Calculated properties

A surface O atom (bonded to H and Si, and to Ru of the adsorbate; level with the adsorbate-free surface's top heavy atom) beside the adsorbed product of the step O-Ru(C5H5)(CO)2* + H2O → O-Ru(OH)(CO)2* + CpH (earlier: RuCpEt(CO)2 binds at O-H and loses Et as C2H6) on silanol-terminated SiO₂ (α-cristobalite, (101) face) with 4.9 single ≡Si–OH sites per nm² (surface coverage 0.61 nm⁻²) was studied in r2SCAN+rVV10 (remark: the product may have lower forms), where its bond length d(O-H) equals 0.97 Å, its bond length d(O-Si) equals 1.68 Å and its surface–adsorbate O–Ru bond length equals 2.25 Å.